DFT results

Formula, Functional, Remark, Result
amorphous Hf₃₁.₉Al₃.₅O₅₅.₅N₉, r2SCAN+rVV10, a learned potential made the glass, density 9.14 g/cm³
amorphous In₃₅.₈Si₃.₅O₆₀.₇, r2SCAN+rVV10, a learned potential made the glass, density 6.520 g/cm³; Young's modulus 104.466 GPa; mean coordination of the cations 5.485; mean bond length 2.123 Å; formation energy -1.900 eV/atom
amorphous GeTeS (atomic ratio Ge:Te:S = 34:30:36), r2SCAN+rVV10, a learned potential made the glass, density 4.15 g/cm³
amorphous Si₂₄.₁Y₈.₂Ta₂.₁O₆₅.₆, a learned potential, -, density 3.225 g/cm³; number density 68.593 atoms/nm³; mean coordination of the cations 4.624
amorphous BaTiO₃, r2SCAN+rVV10, a learned potential made the glass, density 4.64 g/cm³
amorphous Si85B15 oxynitride with 75% N, r2SCAN+rVV10, a learned potential made the glass, density 2.834 g/cm³; Young's modulus 208.380 GPa; mean coordination of the cations 3.838; mean bond length 1.687 Å; formation energy -1.447 eV/atom
amorphous Ga29Sn28In22Zn21 oxide, r2SCAN+rVV10, a learned potential made the glass, density 6.14 g/cm³
amorphous Ta₂₀.₄Ge₇.₂Te₂.₄O₇₀.₁, r2SCAN+rVV10, a learned potential made the glass, density 6.554 g/cm³; Young's modulus 80.331 GPa; mean coordination of the cations 5.142; mean bond length 1.917 Å; formation energy -2.605 eV/atom